{"compound": "P21/m Zn3Mo2O9(10-2) covered by Fm-3m BaTe(100)", "method": "r2SCAN+rVV10", "work of separation [J m-2]": 0.56, "shortest film–substrate distance [angstrom]": 2.59, "dipole potential step across the interface [eV]": -1.00}